{"formula": "stannite-type Cu2HgSiTe4", "xc": "MACE-MPA-0 (machine-learned potential)", "frequency of the lowest Γ-point optical mode (negative values denote imaginary frequencies) [cm⁻¹]": 38.57}
{"formula": "AlN (aluminum nitride)", "case": "free-standing 2D crystal", "xc": "PET-OMat-S (machine-learned potential)", "frequency of the lowest Γ-point optical mode (negative values denote imaginary frequencies) [cm⁻¹]": 378.4}
{"formula": "HfSi2C2Sn", "sg": "P3m1", "xc": "PET-MAD-S 1.6 (machine-learned potential)", "frequency of the lowest Γ-point optical mode (negative values denote imaginary frequencies) [cm⁻¹]": 17.95}
{"formula": "rhombohedral InGa4AlP6", "sg": "No. 146", "xc": "GFN1-xTB (tight binding)", "frequency of the lowest Γ-point optical mode (negative values denote imaginary frequencies) [cm⁻¹]": 66.18}
{"formula": "α-quartz silica", "sg": "No. 154", "case": "under biaxial strain of +2% in the (0001) plane, other dimensions fixed", "xc": "PET-OMAD-S (machine-learned potential)", "frequency of the lowest Γ-point optical mode (negative values denote imaginary frequencies) [cm⁻¹]": 110.6}
{"formula": "rhombohedral SnSi3", "sg": "No. 160", "xc": "DFT-LDA", "frequency of the lowest Γ-point optical mode (negative values denote imaginary frequencies) [cm⁻¹]": 80.38}
{"formula": "tetragonal Cs2ClBr", "sg": "No. 123", "case": "+3.6% biaxial strain parallel to (001)", "xc": "PBE+D3(BJ)", "frequency of the lowest Γ-point optical mode (negative values denote imaginary frequencies) [cm⁻¹]": 27.58}
{"formula": "Hf3VN4", "sg": "Pm-3m", "xc": "MACE-MPA-0 (machine-learned potential)", "frequency of the lowest Γ-point optical mode (negative values denote imaginary frequencies) [cm⁻¹]": 95.17}
{"formula": "CuPt-ordered Ga2PAs", "sg": "R3m", "case": "+3% uniaxial strain along [0001], other dimensions held", "xc": "GFN1-xTB (tight binding)", "frequency of the lowest Γ-point optical mode (negative values denote imaginary frequencies) [cm⁻¹]": 62.24}
{"formula": "α-magnesium antimonide", "xc": "SevenNet-0+D3(BJ) (machine-learned potential)", "frequency of the lowest Γ-point optical mode (negative values denote imaginary frequencies) [cm⁻¹]": 76.97}
{"formula": "cubic LiRhCuBi", "sg": "No. 216", "xc": "PET-OMAD-S (machine-learned potential)", "frequency of the lowest Γ-point optical mode (negative values denote imaginary frequencies) [cm⁻¹]": 93.03}
{"formula": "rhombohedral MoSTe", "sg": "No. 160", "case": "+1% axial strain in the [1-100] direction", "xc": "rVV10", "frequency of the lowest Γ-point optical mode (negative values denote imaginary frequencies) [cm⁻¹]": 152.3}
{"formula": "rhombohedral ScIn2AlO6", "sg": "No. 146", "xc": "vdW-DF-C09", "frequency of the lowest Γ-point optical mode (negative values denote imaginary frequencies) [cm⁻¹]": 149.4}
{"formula": "ZrNCl (zirconium nitride chloride)", "case": "free-standing 2D crystal, biaxially strained in plane by +2.4%", "xc": "DFT (PBEsol)", "frequency of the lowest Γ-point optical mode (negative values denote imaginary frequencies) [cm⁻¹]": 73.11}
{"formula": "orthorhombic Pb2HfTiO6", "sg": "No. 38", "xc": "MACE-MPA-0 (machine-learned potential)", "frequency of the lowest Γ-point optical mode (negative values denote imaginary frequencies) [cm⁻¹]": -66.14}
{"formula": "orthorhombic ZrNb3Si4", "sg": "No. 25", "xc": "PET-OMat-S (machine-learned potential)", "frequency of the lowest Γ-point optical mode (negative values denote imaginary frequencies) [cm⁻¹]": -58.11}
{"formula": "SiSn", "sg": "P63mc", "case": "+1% uniaxial strain along [1-100]", "xc": "PET-MAD-S 1.6 (machine-learned potential)", "frequency of the lowest Γ-point optical mode (negative values denote imaginary frequencies) [cm⁻¹]": 52.38}
{"formula": "monoclinic Lu2Pb2O7", "sg": "No. 12", "xc": "r2SCAN+rVV10", "frequency of the lowest Γ-point optical mode (negative values denote imaginary frequencies) [cm⁻¹]": -137.7}
{"formula": "MgZnF4", "sg": "P-421m", "xc": "DFT (PBE)", "frequency of the lowest Γ-point optical mode (negative values denote imaginary frequencies) [cm⁻¹]": 70.12}
{"formula": "hexagonal AuLi", "sg": "No. 194", "xc": "PET-OMat-S (machine-learned potential)", "frequency of the lowest Γ-point optical mode (negative values denote imaginary frequencies) [cm⁻¹]": 79.79}
{"formula": "tetragonal cesium superoxide", "case": "pressurized to 6 GPa", "xc": "MACE-MPA-0 (machine-learned potential)", "frequency of the lowest Γ-point optical mode (negative values denote imaginary frequencies) [cm⁻¹]": 154.6}
{"formula": "cubic BaZrO3", "sg": "Pm-3m", "case": "on the lattice of SrZrO3", "xc": "DFT (PBE)", "frequency of the lowest Γ-point optical mode (negative values denote imaginary frequencies) [cm⁻¹]": 117.4}
{"formula": "α-alane", "case": "-2.4% biaxial strain parallel to (0001)", "xc": "MACE-MPA-0 (machine-learned potential)", "frequency of the lowest Γ-point optical mode (negative values denote imaginary frequencies) [cm⁻¹]": 329.5}
{"formula": "Zr3Si3N8", "sg": "P-6", "xc": "PET-OMat-S (machine-learned potential)", "frequency of the lowest Γ-point optical mode (negative values denote imaginary frequencies) [cm⁻¹]": -111.7}